NaLaSbI (P4/mmm, #123) / HSE06 / calculated smallest direct gap 0.336 eV